First-principles data

Zn3SSe2 in I-4m2, +2.4% biaxial strain in the (001) plane by TASK -> calculated direct band gap 2.942 eV
trigonal Cd3Zn3S2Se4 in P3m1 by optB86b-vdW+U -> calculated direct band gap 0.794 eV
monoclinic CsKWO2F4 in Cm, (001) in-plane biaxial strain of +3% by HSE06 -> calculated direct band gap 4.780 eV
triclinic ZnGa2STe2Se in P1, (100) in-plane biaxial strain of +0.8% by HSE06 -> calculated direct band gap 1.838 eV
zinc-blende GaN in F-43m by PBEsol+D3 -> calculated direct band gap 1.763 eV; vs lab value: band gap = 3.3 eV (cubic)
orthorhombic Cd2Zn2S3Se in Pmm2 by DD-RSH-CAM -> calculated direct band gap 2.776 eV
orthorhombic CTe2 in Ibam by M06-SX -> calculated direct band gap 0.835 eV
tetragonal LuOI in P4/nmm, with the lattice vectors of LaOI by HSE06+D3(BJ) -> calculated direct band gap 4.099 eV